Compound & System & Method & Remark & Activation barrier (from the adsorbed state) [eV] & Transition-state energy (relative to the separated reactants) [eV] & Overall barrier (largest rise from any state to a later one, desorption included) [eV] \\
\hline
low-cristobalite SiO₂(101) carrying 4.9 single (Q³) SiOH groups per 100 Å² & reaction Ta-O-H* + SiH(NMe2)3 → Ta-O-SiH(NMe2)2* + HNMe2 (next cycle's ligand exchange; following O-H* + TaCl5 → O-TaCl4* + HCl and then O-TaCl4* + H2O → O-TaCl3(OH)* + HCl and then O-TaCl3(OH)* + H2O → O-TaCl2(OH)2* + HCl and then O-TaCl2(OH)2* + H2O → O-TaCl(OH)3* + HCl and then O-TaCl(OH)3* + H2O → O-Ta(OH)4* + HCl; the grafted Ta is bonded to one O and one OH of the surface), in-plane supercell area of 1.63 nm² & HSE06-D3(BJ)//r²SCAN+rVV10 & r2SCAN+rVV10 missed its lab check on barriers; a barrierless path may exist; a higher saddle may lie on the way; the saddle covers only a later part of the step & 0.44 & -0.88 & 0.44 \\